An Y-on-Ti substitution in rutile titanium(IV) oxide [P4₂/mnm] (charge -1) was studied in r²SCAN (remark: such values missed their lab check, which had only other elements), where its Ti 2p core-electron binding energy shift ΔCEBE referenced to defect-free bulk (initial-state model, mean of 2 atoms at a distance of 3.0 Å from the defect centre) equals -0.32 eV and its Ti 2p core-electron binding energy shift ΔCEBE referenced to defect-free bulk (initial-state model, mean of 3 atoms at a distance of 3.6 Å from the defect centre) equals -0.04 eV.